| Compound | System | Method | Remark | Net Pt growth per cycle (200 °C) [atoms/nm²] |
|---|---|---|---|---|
| Pt(CH3)2(CO)2 + 1,3-CHD thermal ALD of Pt on an Pt(111) substrate | doses: 10 Pa for 2 s then 100 Pa for 10 s, with 5 s purges, chd: 1,3-cyclohexadiene | a mean-field microkinetic model on r2SCAN+rVV10//rev-vdW-DF2 (worse than guessing on published processes) | this model missed its lab check; the model has no sink for the precursor's carbon, so any that stays limits growth; self-limited growth, with solid C favoured; not yet steady | 0.64 |